Computed values

compound	case	method	maximum C–F bond length [Å]
gaseous CF3COMe	name: 1,1,1-trifluoroacetone	ωB97X-D3(BJ)	1.347